First-principles data

crystal; symmetry; case; method; calculated band gap [eV]; experiment
c-BAs; -; non-spin-polarized; HSEsol; 1.75; BAs (F-43m): band gap = 1.8 eV (approximate value)
monoclinic GaZnBa2; #11; -; revTPSS; 0.00; -
monoclinic AlCdCuTe3; #8; -; HSE06+D3; 1.65; -
BiGaO3; Pcca; -; HSE06; 3.15; -
monoclinic La4B6O15; #15; -; TASK; 5.95; -
rhombohedral BaHfB2O6; #167; -; DD-RSH-CAM with spin-orbit coupling; 8.68; -
monoclinic ZnBa2O3; #15; -; an optimally tuned hybrid with spin-orbit coupling; 5.05; -
orthorhombic W2V3O12; #60; -; HSE06; 0.16; -
orthorhombic Pd5Sr2As3; #72; -; HSE06; 0.00; -
orthorhombic GaSc2Te; #63; -; HSE06; 0.00; -
monoclinic AlKTe2; #15; -; HSE06; 2.85; -
monoclinic AgLa4O7; #12; -; r²SCAN+rVV10; 0.00; -